DFT results

r2SCAN run on Ni substituting on the Cu site at the (211) twin interface in the θ phase CuAl2, most stable site, one solute atom per 0.74 nm² finished: minimum Ni-Al distance from the solute = 2.40 Å, minimum Ni-Cu distance from the solute = 2.44 Å, net Bader charge of the Ni solute = -3.18 e, Voronoi volume of the Ni solute = 11.4 Å3